Crystal; Symmetry; Case; Functional; Remark; Result; lab value
GaAl3N4; Pm; +2% biaxial strain in the (010) plane; PBE+D4; -; hole effective mass mh* harmonically averaged over directions 0.666 m0; -
La1 O3 Y1; P-3m1, #164; +1% biaxial strain in (10-10), no Poisson relaxation; DFT (PBE); -; calculated direct gap Eg,dir 3.983 eV; -
Br2 Zr1; -; 2D slab; HSE06@PBE; -; calculated direct gap Eg,dir 1.163 eV; -
SiSn; F-43m; -; LDA (VWN); doubtful: it includes the strain energy of another functional's geometry; E − E(R-3m) -80.08 meV/atom; -
As2 Ga1 In1; P3m1, #156; +1.5% biaxial strain in (11-20), no Poisson relaxation; r2SCAN meta-GGA; -; "average distance from each atom to its closest neighbor 2.531 Å; minimum distance from In to its nearest neighbors 2.613 Å; longest In bond length in the first coordination shell 2.682 Å"; -
Ag3 Ca2 Ga3; Pm, #6; biaxial ε∥ = -1.5%, (010) plane; DFT (PBE); -; V/N 21 Å^3/atom; -
Al2 Au2 Th1; P4/nmm, #129; +1.5% biaxial strain in (110), no Poisson relaxation; PET-OMat-S (machine-learned potential); -; frequency of the lowest Γ-point optical mode (negative values denote imaginary frequencies) 51.69 cm-1; -
Mo1 N5 Ti4; R-3m, #166; biaxial ε∥ = +1%, (0001) plane; DFT (PBE); -; "lattice constant a 3.026 Å; cell parameter along the c axis 37.10 Å; crystallographic density Dx 6.051 g/cm3; average distance from each atom to its closest neighbor 2.132 Å; minimum distance from Ti to its nearest neighbors 2.117 Å; longest Ti bond length in the first coordination shell 2.136 Å"; -
Al1 As2 Ga1; Cm, #8; R3m ordering; HSE06@PBE; -; calculated band-gap energy 1.4 eV; -
B20 CoSi; -; -; PW91; -; V/N 11 Å^3/atom; -
Al1 Ti1; P-6m2, #187; under 12 GPa pressure; RPBE; -; calculated band-gap energy 0.0 eV; Al1 Ti1 (phase not stated) at ambient pressure: band gap 0 eV (metallic, no gap)
Al3 B1 In2 N6; P3m1, #156; -; DFT (PBE); doubtful: the gap is so narrow that the bands may be inverted; electron band mass 0.19 m0; -
Ag1 Al5 Cu4; C2/m, #12; +1.2% strain applied along the [010] axis; DFT (PBE); -; "density of electronic states g(E) within roughly 0.2 eV on either side of the Fermi level 0.220 states/eV per atom; total energy per atom referenced to zero strain 0.809 meV/atom; uniaxial tensile stress (negative in compression) 1.618 GPa"; -
Fe1 O6 Sr2 V1; P4/mmm, #123; -; PET-OMat-S (machine-learned potential); -; bulk modulus B0 140 GPa; -
CaZnO2; Cmmm; -; r2SCAN meta-GGA; -; electron band mass 0.35 m0; -
Hf2 Mo1 Si6; I4/mmm, #139; at the lattice parameters of W2MoSi6; SCAN; -; density of electronic states g(E) within roughly 0.2 eV on either side of the Fermi level 0.474 states/eV per atom; -